Simulation summary

Calculations on the (1 0 1) surface of Ruddlesden-Popper Al2La2SrO7 (terminated by AlO over O and, on the other side, terminated by O over La) with r2SCAN yield a surface energy γ̄ (mean of top and bottom surfaces) of 1.42 J/m2 and an average isotropic surface stress (positive = tensile) of 2.3 N/m.